[HSE06 on r2SCAN geometries] a-InGaZnO4 (cooling rate 3 K/ps), O atom (bonded to 3 Ga; 2.68 Å from the defect) at an O vacancy holding one H (charge +1; as H on metal; the missing O was bonded to 3 Ga; nearest metals Ga at 1.6 Å, Ga at 2.1 Å, Ga at 2.7 Å, Ga at 2.8 Å and In at 3.3 Å) (remark: such values missed their lab check; a learned potential made the glass; includes a lasting rearrangement of the glass): quadrupole coupling C_Q of ¹⁷O = 5.12 MHz